Au2 Ca2 In1 (No. 127) by r²SCAN => reflectance (450 nm) 55 %, reflectance (550 nm) 58 %, reflectance (633 nm) 61 %, reflectance (650 nm) 61 %
C6H6CuIN2O (P21/c) by r²SCAN+rVV10 shifted to the HSE06 gap => calculated onset above band gap 0.46 eV, onset of direct absorption at 10 per μm 3.53 eV, direct absorption at 589 nm 0.00 per μm, efficiency of an ideal solar cell 0.5 μm thick by direct absorption 9.2 %